Calculated properties

Q: What does HSE06 on r2SCAN geometries give for a Zn atom (bonded to 4 O; 3.06 Å from the defect) at an O vacancy (charge +2; the missing O was bonded to 1 In, 1 Ga and 1 Zn; nearest metals In at 2.2 Å, Zn at 2.2 Å, Ga at 2.8 Å, Zn at 3.1 Å and In at 3.5 Å) in low-density amorphous InGaZnO4 (5.24 g/cm³) (remark: such values missed their lab check; a learned potential made the glass; includes a lasting rearrangement of the glass; the sign means little, as η is near 1)?
A: The electric quadrupole interaction constant C_Q(⁶⁷Zn) is -24.7 MHz.